Simulation summary

Within AM05, Co4 Pt1 W1 [F-43m] (remark: doubtful: it includes the strain energy of another functional's geometry) is found to have a ΔEf of -0.02 eV per atom.
Co8 Pt1 Rh1 [P2₁/m] (superlattice with 2/2 periodicity) was studied in r²SCAN (remark: doubtful: it includes the strain energy of another functional's geometry), where its ΔEf equals -0.02 eV per atom.
Co4 Cu1 Fe3 [P4/mmm] was studied in LDA (remark: doubtful: it includes the strain energy of another functional's geometry), where its ΔEf equals 0.06 eV per atom.
BaSrAu2P2 [I-4m2] (1 + 1 superlattice) was studied in SevenNet-l3i5 (machine-learned potential), where its ΔEf equals -0.87 eV per atom.
ordered Fe₃Si₀.₅Ge₀.₅ [P-4m2] (superlattice with 2/2 periodicity) was studied in HSE06 (remark: doubtful), where its ΔEf equals -0.16 eV per atom.
Within PBEsol, Pt2CuAl3 [Cmmm] is found to have a ΔEf of -0.74 eV per atom.
Au1 Cs1 S1 Se1 [Pmc2₁] (superlattice with 2/2 periodicity) was studied in r²SCAN, where its ΔEf equals -0.72 eV per atom.
ordered Mg₀.₂₅Hg₀.₂₅Cd₀.₅Se [P222₁] (superlattice with 2/2 periodicity) was studied in HSE06, where its ΔEf equals -0.80 eV per atom.
Within PBEsol+D3(BJ), ordered MgSn₀.₅Si₀.₅N₂ [Cm] (superlattice with 1/1 periodicity) (remark: doubtful: it includes the strain energy of another functional's geometry) is found to have a ΔEf of -0.80 eV per atom.
Within HSE06, MgAgAs-type YbPdSb is found to have a ΔEf of -0.93 eV per atom.
Within r2SCAN+rVV10, B1 C2 Mo1 W1 [Imm2] (superlattice with 1/1 periodicity) (remark: doubtful: it includes the strain energy of another functional's geometry) is found to have a ΔEf of 0.32 eV per atom.
Within TPSS, ordered Ga₀.₅Al₀.₅Se₀.₅S₀.₅ [P3m1] (remark: doubtful: it includes the strain energy of another functional's geometry) is found to have a ΔEf of -0.74 eV per atom.
Yb2Eu2Bi2O [I4/mmm] (1 + 1 superlattice) was studied in PBEsol, where its ΔEf equals -1.71 eV per atom.
Within PET-OMAD-S (machine-learned potential), Ga1 N2 Ti4 Zn1 [P-6m2] (superlattice with 1/1 periodicity) is found to have a ΔEf of -1.27 eV per atom.
Within HSE06, tetragonal AgGaS₂ is found to have a ΔEf of -0.63 eV per atom. Experiment gives it a formation enthalpy of -302.8 kJ/mol (298 K, EMF).
Within MS-PBEl, ordered Si₀.₅Ge₀.₅SeS [P1] (superlattice with 1/1 periodicity) (remark: doubtful: it includes the strain energy of another functional's geometry) is found to have a ΔEf of -0.42 eV per atom.